DFT results

Q: What does r2SCAN give for VRuPtAu in Pmmm (+3% biaxial strain in the (100) plane, other dimensions held) (remark: doubtful)?
A: The net magnetic moment is 0.06 μB per atom.

Q: What does AM05 give for Ti₃Nb₂AlRu₆ in C2/m (remark: doubtful: it includes the strain energy of another functional's geometry)?
A: The formation energy is -0.57 eV per atom.

Q: What does WC give for Mg₂TaO₃ in C2/m?
A: The density of states within about 0.4 eV of the Fermi level is 0.313 states/eV per atom.

Task: estimate the PBEsol result for TiNiCuAl in F4̄3m.
Answer: volume 12.8 Å³ per atom

Q: What does HSE06 give for TaCu in Cmcm (on the lattice of TaIr)?
A: The density of states within about 0.2 eV of the Fermi level is 0.781 states/eV per atom and the mean Fermi velocity is 2.880 10⁵ m/s.

Q: What does MACE-MPA-0 (machine-learned potential) give for Cd2Zn2S3Te in R3m (-2% biaxial strain in the (0001) plane)?
A: The energy relative to the unstrained cell is 5.049 meV/atom and the mean in-plane stress, positive in tension is -1.635 GPa.

Q: What does HSE06 give for W₄Al₃ in I4/mmm?
A: The density of states within about 0.2 eV of the Fermi level is 0.363 states/eV per atom.

Task: estimate the PBEsol+D3 result for InGaSTe in P3̄m1.
Answer: volume 26.6 Å³ per atom

Task: estimate the HSEsol result for ordered Mn₂Ga₀.₅Al₀.₅ in Cmmm (remark: without LO-TO splitting).
Answer: highest zone-center phonon frequency 396 cm⁻¹

Task: estimate the PBEsol result for MgYAu₂Ga₂ in P3̄m1.
Answer: volume 18.8 Å³ per atom

Task: estimate the PBEsol result for HfGe3Si2N8 in R3m.
Answer: mean electron effective mass 0.38 electron masses

Q: What does OFR2 give for HfZrGe₂As₂ in P4mm?
A: The density of states within about 0.2 eV of the Fermi level is 0.337 states/eV per atom.

Q: What does r2SCAN give for Na₃AuS₂ in R3̄c (remark: without LO-TO splitting)?
A: The highest zone-center phonon frequency is 363 cm⁻¹.

Q: What does LDA give for MgLaRhSi₂ in I4̄m2?
A: The volume is 18.0 Å³ per atom.

Task: estimate the PET-OMAD-S (machine-learned potential) result for GaPO4 in C2221.
Answer: bulk modulus 17 GPa

Task: estimate the HSE06 result for V₂Pt₃Zn in P4/mmm (-0.75% uniaxial strain along [001]).
Answer: density of states within about 0.2 eV of the Fermi level 0.355 states/eV per atom, energy relative to the unstrained cell 0.649 meV/atom and uniaxial stress, positive in tension -2.334 GPa